Computed values

Compound, System, Functional, Remark, Result
H-terminated Si(001)-(2×1) under +1.5% biaxial strain, "reaction PH3(g) + H* → PH2* + H2(g) (exchange with a surface group; the two bonds swap partners) at a surface Si atom, 2.44 nm² supercell", ωB97M-V//r2SCAN+rVV10, not checked against measurements, "activation barrier (from the adsorbed state) 2.62 eV; transition-state energy (relative to the separated reactants) 2.31 eV; reverse barrier (from the adsorbed products) 2.56 eV; overall barrier (largest rise from any state to a later one, desorption included) 2.62 eV"
"SiO2 (amorphous, OH surface density 4.1/nm²)", "etch step (*O)2SiF2 + HF(g) + iPrOH(g) → (*O)SiF3 + *OH + CH3(CH(CH3)(OH))(g) (HF breaking the Si-O back bond, with iPrOH as the proton's relay; once the site has reacted with 1 HF), Si site with initial bond lengths Si-F 1.57, 1.58 Å and Si-O 1.60, 1.61 Å, breaking the 1.61 Å bond, 1.45 nm² cell", HSE06-D3(BJ)//r2SCAN+rVV10 with a CCSD(T) cluster correction, "r2SCAN+rVV10 missed its lab check on barriers; one patch of a glass that a learned potential made; one site of one small amorphous model; the surface is metastable, as it has a lower form", "activation barrier (from the adsorbed state) 0.55 eV; transition-state energy (relative to the separated reactants) -0.84 eV; reverse barrier (from the adsorbed products) 0.38 eV; overall barrier (largest rise from any state to a later one, desorption included) 0.84 eV"
clean Si(001)-(2×1), "reaction Ge2H6(g) → Ge2H5* + H* (dissociative adsorption; Ge2H5 goes to the Ge atom and H to the Si atom) at neighbouring atoms of two dimers in one row (bare Si and bare Ge), 2.36 nm² supercell", RPBE//r2SCAN+rVV10, r2SCAN+rVV10 missed its lab check on barriers, activation barrier (from the adsorbed state) 0.27 eV; transition-state energy (relative to the separated reactants) 0.35 eV; reverse barrier 1.58 eV; overall barrier (largest rise from any state to a later one) 0.35 eV
OH-terminated α-Al2O3(0001) with a bridging-OH coverage of 15.3 per nm², "reaction O-H* + SiMe3(NEt2) → O-SiMe3* + HNEt2 (first ligand exchange), 1.37 nm² supercell", rev-vdW-DF2//r2SCAN+rVV10, r2SCAN+rVV10 missed its lab check on barriers, "activation barrier (from the adsorbed state) 2.08 eV; transition-state energy (relative to the separated reactants) 1.37 eV; reverse barrier (from the adsorbed products) 2.25 eV; overall barrier (largest rise from any state to a later one, desorption included) 2.08 eV"